| Formula | System | Theory | Remark | QCC C_Q for Zn-67 [MHz] |
|---|---|---|---|---|
| amorphous gallium zinc oxide with an atomic Ga:Zn ratio of 1:5 | Zn atom (bonded to 4 O; 2.71 Å from the defect) (the higher in coupling of 2 such) at an O vacancy (charge +2; the missing O was bonded to 1 Ga and 2 Zn; nearest metals Ga at 2.4 Å, Zn at 2.7 Å, Zn at 2.7 Å, Zn at 2.7 Å and Zn at 2.8 Å) | HSE06 on r2SCAN geometries | such values missed their lab check; a learned potential made the glass | 26.2 |
| amorphous gallium zinc oxide with an atomic Ga:Zn ratio of 1:2 | Zn atom (bonded to 4 O; 3.88 Å from the defect) at an O vacancy (charge 0; the missing O was bonded to 1 Ga and 3 Zn; nearest metals Zn at 1.7 Å, Zn at 1.8 Å, Zn at 1.9 Å, Ga at 3.0 Å and Zn at 3.2 Å) | HSE06 on r2SCAN geometries | such values missed their lab check; a learned potential made the glass; includes a lasting rearrangement of the glass | -19.1 |